We ran HSEsol on tetragonal BaMg3Se4 (#121) and found that its computed least direct gap is 2.49 eV, its density is 4.12 g/cm³ and its energy above competing phases is 114 meV/atom. When CsSbF6 (P-31c) is calculated with r2SCAN, the computed least direct gap is 6.59 eV. When K2NiF4-type C2S (#139) is calculated with HSE06, the computed least direct gap is 6.94 eV. We ran r2SCAN+rVV10 on CsLa2I4Br (I4/mcm) (no spin) and found that its computed least direct gap is 0.42 eV.